Calculated properties

| Formula | Space group | Functional | Remark | Density of states within about 0.4 eV of the Fermi level [states/eV per atom] |
|---|---|---|---|---|
| rock-salt indium arsenide | #225 | HSE06 | doubtful | 0.465 |